First-principles data

Q: What does HSE06 give for the (110) surface of AlN in F-43m (6.2 Å film)?
A: The E_vac − E_CBM is 2.94 eV.
In experiments on AlN (P63mc), the electron affinity is 1.9 eV.

Task: estimate the PBE+D3(BJ) result for InGaSe2 in Pm.
Answer: average volume per atom 26.7 Å3/atom

Task: estimate the PBE result for substitutional Te on the I site in a sheet of HfNI (hafnium nitride iodide) (sublattice concentration 1/8).
Answer: unit cell dimension a 3.694 Å, distance between the outermost atomic planes 7.058 Å, average distance from the impurity site to the 12 nearest atoms 3.471 Å and relative change in area per atom -1.205 %

Task: estimate the vdW-DF-C09 result for substitutional S on the P site (site 1 of 2) in trigonal Ga₃PSb₂ in P3m1 (sublattice concentration 1/6) (remark: doubtful: it includes the strain energy of another functional's geometry).
Answer: substitution energy E_sub -0.33 eV

Task: estimate the HSE06 result for the (110) surface of chalcopyrite CuInSe2 in I-42d (8.2 Å film).
Answer: calculated energy band gap 1.59 eV
In experiments on CuInSe2 (chalcopyrite, I-42d), the band gap is 1.05 eV (p-type).

Task: estimate the PBEsol result for monoclinic SnGe₂SeTe₂ in Cm.
Answer: K_0 42 GPa

Q: What does PBEsol give for substitutional Fe on the Co site in hexagonal CoRh in P6̄m2 (sublattice concentration 1/18)?
A: The DOS near E_F (about ±0.4 eV) is 1.249 states/eV per atom, the spin polarization near the Fermi level is -4.69 %, the net spin magnetic moment per cell is 42.32 Bohr magnetons and the maximum local spin moment is 2.749 Bohr magnetons.

Task: estimate the PBE result for the (001) face of erlichmanite (osmium disulfide) (slab thickness = 8.5 Å).
Answer: surface energy per unit area 1.34 J m⁻²